Simulation summary

r2SCAN on HSE06 geometries gives the Ca_Hf-Ta_Hf complex in monoclinic HfO₂ (charge 0, spin 1/2, about C1 symmetry, nucleus: O with 2 Hf at 2.04 to 2.11 Å, 1 O at 2.12 Å and 1 Ca at 2.35 Å, with the most spin) (remark: this charge is never the stable one) a ¹⁷O CQ of -9.45 MHz and a local spin population from Voronoi analysis of 0.565 electrons. rev-vdW-DF2 gives the band of the antisymmetric Si-O stretch of OH bonded to Si (one mode per cell) at the reacting site before the step Si-O-H* + HfCl4 → Si-O-HfCl3* + HCl (earlier: SiCl4 binds at O-H and loses Cl as HCl, then H2O replaces the grafted group's Cl with OH, releasing HCl (three times)) on α-cristobalite SiO₂(101) slab bearing 4.9 single silanols (≡Si-OH) per square nanometer of surface (1.6 nm² per periodic cell) an average bond length for the stretching mode of 1.637 Å.